DFT results

Crystal & Functional & Remark & Result \\
\hline
cubic HfO$_{2}$(110)/YAlO$_{3}$(100) stack & r2SCAN+rVV10 & - & work of separation per unit area 2.42 J m⁻²; minimum atom–atom distance between film and substrate 2.09 Å; potential step due to the interface dipole 0.193 eV \\
TiAl-terminated Ti$_{3}$AlN(001)–W(110) interface & r2SCAN+rVV10 & - & interface separation energy 4.19 J m⁻²; work of adhesion W$_{ad}$ (at most 2γ_metal) 4.19 J m⁻²; Young contact angle θ$_{Y}$ 86.0 degrees; metal–substrate distance 2.24 Å \\
P63/mmc K3As(0001) on I-42d CuGaSe2(103), fit 2 & r2SCAN+rVV10 & - & work of separation per unit area 0.952 J m⁻²; minimum atom–atom distance between film and substrate 2.21 Å; potential step due to the interface dipole -2.64 eV \\
Nb$_{6}$C$_{5}$(11$\bar{1}$)/SrSb$_{2}$O$_{6}$(11$\bar{2}$0) stack & r2SCAN+rVV10 & this method failed a lab check: work of separation & work of separation per unit area 3.68 J m⁻² \\